Computed values

Q: What does transition-state theory on rev-vdW-DF2//r2SCAN+rVV10 (no better than guessing on published processes) give for the initial uptake of trimethylaluminium after the inhibitor (dimethylamino)trimethylsilane (100 Pa; a layer with a one-molecule gap in each cell wherever it stays) on clean W(110) surface versus an a-SiO2 surface with 4.1 OH groups per nm² (at 10 Pa precursor) (remark: this method missed its lab check on sticking probabilities; first steps on ideal surfaces, not a film's selectivity; one patch of a glass that a learned potential made; the slab has a lower form; this approach missed its lab check on selectivity; uptake on SiO2 is rough; uptake on W(110) may be too high)?
A: The base-10 logarithm of the uptake rate on W(110) relative to SiO2 at 150 °C is 5.2 and the base-10 logarithm of the uptake rate on W(110) relative to SiO2 at 250 °C is 5.4.